AlCuTi2 (Cmmm), uniaxial [100] strain of +3.6%
functional: PBE
density of states within about 0.2 eV of the Fermi level: 1.119 states/eV per atom
mean Fermi velocity: 2.753 10⁵ m/s
energy relative to the unstrained cell: 4.967 meV/atom
uniaxial stress, positive in tension: 2.717 GPa

GeBiInTe4 (I-4m2)
functional: PBE
remark: doubtful
density of states within about 0.2 eV of the Fermi level: 0.289 states/eV per atom